Simulation summary

Calculations on a Si atom (in H8NSi3; bonded to 2 H and N, and to N of the surface) of the adsorbed product of the step N-H* + SiH3(NSi2H6) → N-SiH2(NSi2H6)* + H2 on β-Si3N4(0001) with 6.0 NH2 and 6.0 NH per nm² (coverage 0.67 per nm²) with HSE06 ΔSCF on r²SCAN+rVV10 geometries (remark: its lab check passed, but had no case like this; the product may have lower forms) yield a core-level Si 2p3/2 binding energy (from the vacuum level of the adsorbate-free surface, calibrated to one measured line) of 105.39 eV and a core-level Si 2p3/2 binding-energy shift (relative to the substrate's own line) of 0.72 eV.
Calculations on a Si atom (bonded to 2 Cl, and to O of the surface) of intact adsorbed SiCl2 on (0001)-oriented crystalline SiO$_2$ (α-quartz) with 9.7 geminal surface hydroxyls per nm² (coverage 0.70 × 10¹⁴ cm⁻²) with HSE06 ΔSCF on r²SCAN+rVV10 geometries (remark: its lab check passed, but had no case like this) yield a core-level Si 2p3/2 binding energy (from the vacuum level of the adsorbate-free surface, calibrated to one measured line) of 107.82 eV and a core-level Si 2p3/2 binding-energy shift (relative to the substrate's own line) of -0.92 eV.